DFT results

| compound | symmetry | case | functional | remark | result |
|---|---|---|---|---|---|
| Au3Lu | Pmmn, No. 59 | (100) surface plane, 4.9 Å thin film | PBEsol | - | electronic density of states near the Fermi level (within about 0.2 eV) 0.307 states/eV per atom |
| AuGa2Sc3 | P4/mmm, No. 123 | (110) surface plane, 4.8 Å thin film | SOGGA | doubtful | electronic density of states near the Fermi level (within about 0.2 eV) 1.153 states/eV per atom |
| CoPTi | Pnma, No. 62 | (010) surface plane, 3.5 Å thin film | MS1 | - | electronic density of states near the Fermi level (within about 0.2 eV) 0.968 states/eV per atom |
| Al5Co4Pd | P4/mmm, No. 123 | (110) surface plane, 6.0 Å thin film | HISS | - | electronic density of states near the Fermi level (within about 0.2 eV) 0.221 states/eV per atom; spin polarisation near the Fermi level 23.50 %; maximum site-projected spin moment 1.786 μ_B |
| F6NaPdTl2 | I4/mmm, No. 139 | - | r2SCAN+SOC | - | electronic density of states near the Fermi level (within about 0.2 eV) 0.507 states/eV per atom |
| TaNb2C2 | R-3m | (11-20) surface, 4.7 Å film | rev-vdW-DF2 | - | electronic density of states near the Fermi level (within about 0.2 eV) 0.782 states/eV per atom |
| As4SSc5 | I4/m, No. 87 | - | r2SCAN | - | electronic density of states near the Fermi level (within about 0.2 eV) 0.205 states/eV per atom |
| Hf3Mg5 | P4/mmm, No. 123 | (110) surface plane, 8.8 Å thin film | WC | - | electronic density of states near the Fermi level (within about 0.2 eV) 0.848 states/eV per atom |
| CoIn2NiSb2 | - | (11-20)-oriented film, approx. thickness: 9 Å, orientation: {110} (parent cubic basis), substitution: Ag for outermost Co | optPBE-vdW | - | electronic density of states near the Fermi level (within about 0.2 eV) 0.358 states/eV per atom |
| Ta3W2Mo2 | P-1 | (010) surface, 11.9 Å film | PBEsol | - | electronic density of states near the Fermi level (within about 0.2 eV) 0.786 states/eV per atom |
| MnRuSe2 | P-4m2, No. 115 | atomically thin sheet, number of layers: 1 | rVV10 | - | electronic density of states near the Fermi level (within about 0.2 eV) 0.539 states/eV per atom; spin polarisation near the Fermi level -9.19 %; maximum site-projected spin moment 2.636 μ_B |
| Au2CuNi3Sn6 | P-31m, No. 162 | (11-20) surface plane, 10.6 Å thin film | HSE06 | - | electronic density of states near the Fermi level (within about 0.2 eV) 0.445 states/eV per atom |
| CoNi2Pt2Si4 | P3m1, No. 156 | (11-20) surface plane, 3.9 Å thin film | PBEsol | - | electronic density of states near the Fermi level (within about 0.2 eV) 0.738 states/eV per atom |
| Cu4Ni3 | C2/m, No. 12 | (001) surface plane, 5.2 Å thin film | r2SCAN+rVV10 | - | electronic density of states near the Fermi level (within about 0.2 eV) 0.708 states/eV per atom; spin polarisation near the Fermi level -52.69 %; maximum site-projected spin moment 0.726 μ_B |
| CaCu2Mg5 | Immm, No. 71 | (010) surface plane, 8.2 Å thin film | HSE06 | doubtful | electronic density of states near the Fermi level (within about 0.2 eV) 0.478 states/eV per atom |
| Ge2Ni6Si | P-62m, No. 189 | (10-10) surface plane, 16.7 Å thin film | PBEsol | - | electronic density of states near the Fermi level (within about 0.2 eV) 0.474 states/eV per atom |
| ordered PdGe0.5Si0.5 | P4mm, No. 99 | (110) surface plane, 19.3 Å thin film | HSE06 | - | electronic density of states near the Fermi level (within about 0.2 eV) 0.198 states/eV per atom |
| Ir5InAl4 | P4/mmm | (110) surface, 8.4 Å film | r2SCAN | - | electronic density of states near the Fermi level (within about 0.2 eV) 0.414 states/eV per atom |
| Hf4N4Nb | I4/m, No. 87 | (001) surface plane, 6.8 Å thin film | r2SCAN | - | electronic density of states near the Fermi level (within about 0.2 eV) 0.427 states/eV per atom |
| Hf3P | Cmcm | (010) surface, 10.2 Å film | PBEsol | - | electronic density of states near the Fermi level (within about 0.2 eV) 0.966 states/eV per atom |
| CuNiTa | P-6m2, No. 187 | - | HSEsol | - | electronic density of states near the Fermi level (within about 0.2 eV) 0.534 states/eV per atom; mean Fermi speed 6.126 10⁵ m/s |
| Au4BaLa | P6/mmm, No. 191 | (11-20) surface plane, 7.1 Å thin film | r2SCAN+SOC | doubtful | electronic density of states near the Fermi level (within about 0.2 eV) 0.525 states/eV per atom |
| C4MoNb2Ti | I-4m2, No. 119 | (100) surface plane, 6.6 Å thin film | r2SCAN | - | electronic density of states near the Fermi level (within about 0.2 eV) 0.496 states/eV per atom |
| AuCuSi2Y2 | P-6m2, No. 187 | - | r2SCAN+SOC | - | electronic density of states near the Fermi level (within about 0.2 eV) 0.399 states/eV per atom |